Calculated properties

| Crystal | Space group | Functional | Remark | Highest Γ-point phonon frequency [cm⁻¹] |
|---|---|---|---|---|
| TiIrHgAl | F-43m | DFT-PBEsol | without LO-TO splitting | 250 |
| NaTlSSe | I212121 | DFT-PBEsol | without LO-TO splitting | 274 |